{"formula": "Cu5ZnPt2O8", "sg": "Immm, orthorhombic", "case": "temperature: 300", "xc": "hybrid DFT (HSE06)", "remark": "without scattering by spins", "BTE-calculated κ_latt in the direction of easiest heat flow at room temperature (DFT-HSE06) [W/(m·K)]": 27.59, "isotropic average of κl at room temperature in the absence of isotopic disorder (HSE06 Boltzmann transport calculation) [W/(m·K)]": 23.64, "κL along a at room temperature (HSE06, BTE) [W/(m·K)]": 27.59, "κL along b at room temperature (BTE, HSE06) [W/(m·K)]": 25.41, "phonon thermal conductivity along c at room temperature from Boltzmann transport calculations with the HSE06 hybrid functional [W/(m·K)]": 16.29}
{"formula": "Sc2Ni2SnTe", "sg": "P-4m2, tetragonal", "case": "temperature: 300", "xc": "Boltzmann equation in the hybrid HSE06", "Tr(κph)/3 at room temperature at the HSE06 level [W/(m·K)]": 10.9, "HSE06 Boltzmann-transport lattice thermal conductivity κl along the poorest-conducting direction at room temperature [W/(m·K)]": 10.76, "ratio of largest to smallest principal lattice thermal conductivity at room temperature from the phonon Boltzmann equation at the HSE06 level": 1.02, "mean frequency-normalised phonon linewidth at room temperature from HSE06 Boltzmann transport [%]": 0.54, "off-diagonal share of the lattice thermal conductivity at room temperature in an HSE06 BTE calculation [%]": 0.93}